Simulation summary

rev-vdW-DF2 with HSE06 band edges gives Zr on Bi's site in BiSbTe3 (P2/m) (an ordered alloy, with the pure elements as reservoirs) (remark: an unsure finite-size correction; not checked against measurements) a formation energy with Fermi level in mid gap of -1.55 eV and a most stable charge with Fermi level in mid gap of 1 e.